Calculated properties

Cd5 Se6 Zn1 (space group P31m) by PET-OMat-S (machine-learned potential) -> mixing energy relative to CdSe and ZnSe in the P63mc structure 4.160 meV/atom